* reaction Ir(C2H4)2(Cp)* → Ir(C2H4)(Cp)* + C2H4* on Ir(111): RPBE//rev-vdW-DF2 (remark: only an estimate, as no saddle converged) energy of the transition state relative to the gas-phase reactant 1.71 eV
* reaction Ru(EtCp)2* → Ru(EtCp)* + (EtCp)* on Ru(0001) precovered with 10.1 H per nm², 1.59 nm² cell: RPBE//rev-vdW-DF2 (remark: the search may have missed a lower arrangement of the layer; any barrier to entering the layer is left out; DFT didn't follow the whole path) energy of the transition state relative to the gas-phase reactant 2.62 eV
* reaction MoCp(CO)2(NO)* → MoCp(CO)(NO)* + CO* on Mo(321) precovered with 1.8 (Cp) per nm², 1.67 nm² cell: optB88-vdW//rev-vdW-DF2 (remark: the same calculation in rev-vdW-DF2 missed its lab check on clean surfaces' barriers) energy of the transition state relative to the gas-phase reactant -5.01 eV, energy of the transition state less that on the clean surface, both relative to the gas 0.57 eV
* the reaction MoOCl4* → MoOCl3* + Cl* on Si-terminated tetragonal MoSi2(112) precovered with 19.4 Mo per nm², 1.24 nm² cell: optB88-vdW//rev-vdW-DF2 (remark: the same calculation in rev-vdW-DF2 missed its lab check on clean surfaces' barriers; the saddle has no imaginary mode on a rigid slab; an earlier saddle may be higher; the top lies below the separated reactants or products) energy of the transition state relative to the gas-phase reactant -7.75 eV